Simulation summary

According to optB88-vdW//rev-vdW-DF2, the surface reaction cyclo[C(C(CH)(CH2))CH(O)CHC(C)CHCH](a) → cyclo[C(C(C)(CH2))CH(O)CHC(C)CHCH](a) + H(a) on the Ru(0001) facet (remark: the same calculation in rev-vdW-DF2 missed its lab check) has an Ea from the adsorbed reactant of 0.49 eV.
At the optB88-vdW//rev-vdW-DF2 level, the loss of one Br atom from adsorbed MoO2Br2 to the Mo(111) surface, leaving MoO2Br* and Br* (remark: the same calculation in rev-vdW-DF2 missed its lab check; the barrier may be too low, as DFT didn't follow the whole path; it probably has a faster way to split) shows an Ea from the adsorbed reactant of 0.06 eV and a TS energy vs. gas-phase reactant of -6.28 eV.
At the optB88-vdW//rev-vdW-DF2 level, the reaction Rh(EtCp)(chd)* → Rh(chd)* + (EtCp)* on Rh(111) (chd: 1,3-cyclohexadiene) (remark: the same calculation in rev-vdW-DF2 missed its lab check; the path may rise further; only an estimate, as no saddle converged) shows an Ea from the adsorbed reactant of 0.36 eV and a TS energy vs. gas-phase reactant of -1.15 eV.